Calculated properties

## Ni5Ru (Pmmn), (010) surface, 3.7 Å thick film
HSE06 results
work function: 4.34 eV

## Fe3Ge2Pb (P6/mmm)
WC results
remark: doubtful: it includes the strain energy of another functional's geometry
energy of mixing from FeGe and FePb in the P6/mmm structure: 7.297 meV/atom

## KTe (P63/mmc), (11-20) surface, 5.6 Å film
LDA results
electron affinity: 2.48 eV

## CdSeTe5Zn5 (P3m1), neutral F_{i}, 36 atoms per supercell, pure elements as reference
HSE06 results
remark: doubtful: it includes the strain energy of another functional's geometry
formation energy: -1.38 eV

## N4OTi8 (P-4m2), neutral Vac_{N} (site 3 of 3), 26 atoms per supercell, pure elements as reference
TM results
remark: doubtful: it includes the strain energy of another functional's geometry
formation energy: 3.91 eV

## CdMg2Se4Zn (I-42m), As_{Se}, 1 of 16 replaced
DD-r²SCANH results
remark: doubtful
calculated widest gap near the Fermi level: 1.797 eV
net spin moment of the cell: 1 μB
largest spin moment on one atom: 0.367 μB

## MoNb2S8Zr (P3m1)
r²SCAN+rVV10 results
remark: doubtful
density of states within about 0.4 eV of the Fermi level: 0.292 states/eV per atom

## Ta5Ti (P2_1/m)
r2SCAN results
lattice constant a: 5.720 Å
lattice constant b: 4.659 Å
lattice constant c: 8.537 Å
density: 14.76 g/cm³
mean distance to the nearest neighbour: 2.832 Å
β of the conventional cell: 109.5 °